Q: What does r2SCAN+rVV10 give for a surface Mo atom (bonded to 10 Mo, and to Br of the adsorbate; level with the adsorbate-free surface's top heavy atom; one of 6 alike) beside intact adsorbed TiBr4 on clean Mo(110) (adsorbate coverage of 0.89 per nm²) (remark: partly dissociated, with a bond stretched by over 18%; at best metastable, as a reacted form is lower)?
A: The shortest bond length Mo-Mo is 2.66 Å, the longest bond length Mo-Mo is 3.17 Å and the bond length Mo-Br (to the adsorbate) is 2.84 Å.

Q: What does RPBE//r2SCAN+rVV10 give for the reaction O-H* + O-In(NMe2)2* → (O)2In(NMe2)* + HNMe2 (later ligand exchange; following O-H* + In(NMe2)3 → O-In(NMe2)2* + HNMe2; the grafted In is bonded to two O of the surface) on hydroxylated bixbyite In2O3(111) with 3.4 bridging OH/nm² (A = 1.78 nm² per surface cell) (remark: r2SCAN+rVV10 missed its lab check on barriers; other bonds change too; the path ends above the lowest product, and the step's own rise may be far lower)?
A: The overall barrier (largest rise from any state to a later one, desorption included) is 1.04 eV.

Q: What does r²SCAN give for N on O's site next to Si on Al's site in alpha-Al2O3 [R-3c] (in its lowest form at each charge) (remark: not checked against measurements)?
A: The transition level above valence band (0/-2) is 6.52 eV, the pressure coefficient of the transition level's height above the valence band (0/-2) is 41 meV/GPa and the pressure coefficient of the transition level's depth below the conduction band (0/-2) is 9 meV/GPa.

Q: What does r2SCAN+rVV10 give for a wurtzite-type AlN(0001) capacitor with Ti-terminated TiN(111) electrodes at zero bias (8 cation planes thick, rock-salt TiN strained to fit the film, abrupt single-domain model, with 2/3 N added for each outermost cation at its top interface, polarized toward the top interface, planes counted from the interface that the polarization points away from) (remark: not checked against measurements)?
A: The mean cation Bader charge in cation plane 1 is 2.39 e, the mean cation Bader charge in cation plane 2 is 2.40 e, the mean cation Bader charge in cation plane 3 is 2.40 e, the mean cation Bader charge in cation plane 4 is 2.40 e, the mean cation Bader charge in cation plane 5 is 2.40 e and the mean cation Bader charge in cation plane 6 is 2.40 e.

Q: What does r2SCAN+rVV10 give for a neutral Be atom on Ga's site in clean (2×2)-reconstructed GaAs(111)A surface (A = 1.66 nm² per surface cell) (remark: a carrier lies partly on the slab's underside)?
A: The mean length of the Be atom's bonds to the host (in the top atomic layer) is 2.23 Å, the mean length of the Be atom's bonds to the host (in the third atomic layer) is 2.29 Å and the mean length of the Be atom's bonds to the host (in the fifth atomic layer) is 2.28 Å.

Q: What does r2SCAN ΔSCF on r2SCAN+rVV10 geometries give for a C atom (in CH3Ga; bonded to 3 H and Ga) of the adsorbed product of the step O-H* + O-GaMe2* → (O)2GaMe* + CH4 (earlier: GaMe3 binds at O-H and loses Me as CH4) on hydroxylated wurtzite ZnO(0001), with 5.6 bridging OH per nm² (coverage 0.92 per nm²) (remark: its lab check passed, but had no case like this; the slab has an unscreened polarization field; the slab's own field lowers the top's lines by roughly 0.2 eV against the substrate's; the product may have lower forms)?
A: The core-level C 1s binding energy (from the vacuum level of the adsorbate-free surface, calibrated to one measured line) is 287.32 eV.

Q: What does HSE give for the calcium–phosphorus complex (Ca_Ga–P_N) in gallium nitride (N↑ − N↓ equivalent to 1 μB at q = +2 and 0 μB at q = +1, higher-lying local minimum at q = +1) (remark: it has rearranged away from the named sites; one charge is never the lowest (negative U); from an extrapolated curve; such barriers missed their lab check, and real ones can be far lower)?
A: The classical capture barrier from the configuration-coordinate curves (hole capture at charge +1) is 0.00 eV.

Q: What does r2SCAN with half a core hole give for an O atom (neighbours Ga at 1.87 Å (which has 4 O), Ga at 1.88 Å (4 O), Ga at 1.92 Å (4 O); 2.9 Å from the defect) at an O vacancy (charge 0; the missing O was bonded to 1 In and 2 Ga; nearest metals Ga at 1.6 Å, In at 1.7 Å, Ga at 2.8 Å, Ga at 3.2 Å and Ga at 3.6 Å) in amorphous In-Ga-Zn oxide (In:Ga:Zn = 2:3:1) (1 eV broadening, energy scale calibrated to ZnO's measured peak) (remark: not checked against measurements; a learned potential made the glass; includes a lasting rearrangement of the glass)?
A: The peak cross-section of the O K-edge absorption (1st of 2 peaks) is 1.41 Mb and the peak cross-section of the O K-edge absorption (2nd of 2 peaks) is 1.49 Mb.